Calculated properties

According to r2SCAN meta-GGA, CuRa2NaO4 (I4/mmm) has a density of 7.30 g/cm³, an energy above competing phases of -27 meV/atom and a cohesive energy of 4.30 eV/atom. According to r²SCAN+rVV10, K3SbSe4 (I-43m) has a density of 3.70 g/cm³, an energy above competing phases of -29 meV/atom and a cohesive energy of 3.07 eV/atom.